compound; symmetry; functional; result
La3Ni4P4; Immm, orthorhombic; r2SCAN+rVV10; "calculated density 6.83 g/cm³; formation energy with respect to competing phases 28 meV/atom; cohesion energy 5.42 eV per atom; total density of states (TDOS) at EF 0.44 per eV per atom"
Pb23Sn8VTe32; Cm; r2SCAN+rVV10; "calculated density 7.65 g/cm³; formation energy with respect to competing phases 15 meV/atom; cohesion energy 3.30 eV per atom"
NaGd2CuS4; Cmcm; r2SCAN meta-GGA; "calculated density 4.95 g/cm³; formation energy with respect to competing phases 9 meV/atom; cohesion energy 4.94 eV per atom"
Ba7Sr(O2)8; I-42m, tetragonal; PBE0; "calculated density 5.54 g/cm³; formation energy with respect to competing phases 10 meV/atom"
TbRu4P12; Im-3; r2SCAN meta-GGA; "calculated density 5.95 g/cm³; formation energy with respect to competing phases 42 meV/atom; total density of states (TDOS) at EF 0.24 per eV per atom"
NaSi2N3; Cmc2_1, orthorhombic; r2SCAN meta-GGA; "calculated density 3.18 g/cm³; formation energy with respect to competing phases -132 meV/atom; cohesion energy 5.35 eV per atom"
Zr3Sb; Pm-3n, cubic; r2SCAN+rVV10; "calculated density 7.51 g/cm³; cohesion energy 5.68 eV per atom; total density of states (TDOS) at EF 1.28 per eV per atom"
Sr3Pb2Bi2Te2S6; P-3m1; r2SCAN+rVV10; "calculated density 5.98 g/cm³; cohesion energy 3.99 eV per atom"
Cu4HfTe4; I-42m, tetragonal; r2SCAN+rVV10; "calculated density 7.19 g/cm³; formation energy with respect to competing phases 54 meV/atom; cohesion energy 4.02 eV per atom"
Ba24Mn7NbO40; I-4m2, tetragonal; r2SCAN+U; "calculated density 5.82 g/cm³; formation energy with respect to competing phases 64 meV/atom; total density of states (TDOS) at EF 0.16 per eV per atom"
CaRuO4; Cmcm; r2SCAN meta-GGA; "calculated density 4.44 g/cm³; formation energy with respect to competing phases 109 meV/atom; cohesion energy 4.99 eV per atom; total density of states (TDOS) at EF 0.47 per eV per atom"
Sc2MgHf; P4/mmm, tetragonal; r2SCAN meta-GGA; "calculated density 5.19 g/cm³; formation energy with respect to competing phases 5 meV/atom; cohesion energy 4.05 eV per atom; total density of states (TDOS) at EF 0.88 per eV per atom"